First-principles data

PBEsol ΔSCF on r2SCAN+rVV10 geometries gives a surface Si atom (bonded to N and 2 Si, and to C of the adsorbate; 1.5 Å below the adsorbate-free surface's top heavy atom) beside reacted C2H4 (inserted into a surface Si-Si bond) on Si(100)-2×1 surface saturated with H–Si–Si–NH₂ dimers, all oriented the same way within a row (adsorbate coverage of 0.85 per nm²) (remark: other products may be lower) a core-level Si 2p3/2 binding energy (from the vacuum level of the adsorbate-free surface, calibrated to one measured line) of 104.12 eV and a core-level Si 2p3/2 binding-energy shift (relative to the substrate's own line) of 0.74 eV.
collision-limit rate theory on CCSD(T)//ωB97X-D3(BJ) gives the exchange reaction HfH₂Cl₂(g) + AlH₃(g) → HfH₃Cl(g) + AlH₂Cl(g) (remark: not checked against measurements; no saddle was found, and the real rate may be far lower; the pair may be trapped as a complex) a log10 of an upper bound on the rate constant in cm³ molecule⁻¹ s⁻¹ (100 °C, high-pressure limit) of -17.2, a log10 of an upper bound on the rate constant in cm³ molecule⁻¹ s⁻¹ (200 °C, high-pressure limit) of -15.4, a log10 of an upper bound on the rate constant in cm³ molecule⁻¹ s⁻¹ (300 °C, high-pressure limit) of -14.2 and a log10 of an upper bound on the rate constant in cm³ molecule⁻¹ s⁻¹ (400 °C, high-pressure limit) of -13.3.